With r2SCAN+rVV10, we obtain for Cs2KTlSb2 (Ibam) a magnitude of e²qQ/h at the K site of 2.99 MHz, a frequency of the uppermost K NQR line of 1.56 MHz, a V_zz at the Tl nucleus of -1.51 ×10²¹ V/m², a (V_xx − V_yy)/V_zz at the Tl site of 0.79, a V_zz at the Sb nucleus of -32.6 ×10²¹ V/m² and a (V_xx − V_yy)/V_zz at the Sb site of 0.17.

With r2SCAN, we obtain for AgO4Pd2 (Fd-3m) a volume of 13 Å³ per atom.

Calculations on K2SeCl8 (C2/m) with r2SCAN+rVV10 yield an E_form of -1.1 eV atom⁻¹.

Calculations on Ba2MgAu4Si3 (P-4m2) with r2SCAN yield a Ba 5d projected DOS at the Fermi level (states/eV per Ba atom) of 0.45, an Au 5d projected DOS at the Fermi level (states/eV per Au atom) of 0.10 and a Si 3p projected DOS at the Fermi level (states/eV per Si atom) of 0.47.

Calculations on SrCaMnO4 (I4mm) with r2SCAN+U yield a Pugh ratio (K/G) of 1.63, a compressional wave velocity of 7.44 km s⁻¹, a transverse sound velocity of 4.32 km s⁻¹, an average elastic wave velocity v_m of 4.80 km s⁻¹, a Θ_D of 621 K and a κ_L,min of 1.7 W m⁻¹ K⁻¹.

Calculations on Al2NNiZr3 (Fd-3m) with r2SCAN yield a second-order elastic constant C11 of 318 GPa, a second-order elastic constant C12 of 84.6 GPa and a second-order elastic constant C44 of 113 GPa.

Calculations on Ag2K2Se4Zr (C222) with r2SCAN+rVV10 yield an E_form of -1.1 eV atom⁻¹.

With r2SCAN, we obtain for CuPd4Sn2Y (R-3m) a calculated band gap of 0.0 eV.

With r2SCAN, we obtain for CrCuPt2 (P4/mmm) a shear elastic modulus of 90.5 GPa, a Young's modulus (Y) of 237 GPa, a transverse contraction ratio of 0.31, a ρ_calc of 15 g/cm^3, a hydrostatic bulk modulus of 207 GPa and a Ranganathan–Ostoja-Starzewski anisotropy index of 0.58.

With r2SCAN, we obtain for RuScZn (Imma) a small-sphere absorption in water over the 400–700 nm range of 15 μm²/μm³ and a small-sphere absorption in water over the 700–1350 nm range of 4.5 μm²/μm³.

With r2SCAN, we obtain for BiCaPd3 (Imma) a volume of 20 Å³ per atom.

Calculations on IrNbZn (P-62m) with r2SCAN yield a Nb 4d projected DOS at the Fermi level (states/eV per Nb atom) of 1.16, an Ir 5d projected DOS at the Fermi level (states/eV per Ir atom) of 0.48 and a Zn 3d projected DOS at the Fermi level (states/eV per Zn atom) of 0.022.

Calculations on Cr2MnV8 (C2/m) with r2SCAN yield a NN V–Cr separation of 2.46 Å and a NN V–Mn separation of 2.47 Å.

With r2SCAN+U, we obtain for Cr5O10P2 (P-1) a mean-field estimate of the ordering temperature of 614 K, a paramagnetic Curie–Weiss temperature of -379 K, a magnon energy bandwidth of 78 meV and a maximum magnon velocity of 7.8 km s⁻¹.

With r2SCAN, we obtain for MgSb2Zn2 (P-3m1) a NN Zn–Sb separation of 2.70 Å and a NN Mg–Sb separation of 3.03 Å.

With r2SCAN, we obtain for F9SnTl3Zn2 (P-3m1) an effective hole mass parallel to the ab plane of 2.0 m0 and a m_h* along c of 3.3 m0.

With r2SCAN+rVV10, we obtain for BeCN2 (Cm) a mean net atomic charge of Be from Bader analysis of 1.71 e, a mean net atomic charge of C from Bader analysis of 1.53 e and a mean net atomic charge of N from Bader analysis of -1.62 e.

With r2SCAN, we obtain for Mg2Pt3Zr (P-3m1) a DOS(E_F) of 0.47 per eV per atom.

With r2SCAN+rVV10, we obtain for BaBi2Ir (Cmcm) a D(E_F) with spin-orbit interaction of 0.51 per eV per atom.

Calculations on Ag2TeS (P1) with r2SCAN+rVV10 shifted to the HSE06 gap yield a calculated absorption onset energy minus bandgap of 0.15 eV, a direct absorption edge (α = 10 μm⁻¹) of 1.59 eV, an α_dir(589 nm) of 18 per μm and an ideal solar cell efficiency η (thickness L = 0.5 μm, direct absorption) of 27.6 %.

With r2SCAN, we obtain for HfRuTi (Amm2) a NN Ti–Ru separation of 2.56 Å and a NN Hf–Ru separation of 2.74 Å.

Calculations on La3AgGeSe7 (P63) with r2SCAN+rVV10 shifted to the HSE06 gap yield a refractive index at 589 nm (E ⊥ c) of 3.05 and a refractive index n_c at 589 nm of 3.01.

With HSE06, we obtain for CdO6Pb2Pt (Cmmm) a calculated band gap of 0.0 eV.

With HSE06, we obtain for EuHf2O6Sr (Cmmm) a calculated min. direct gap of 2.27 eV.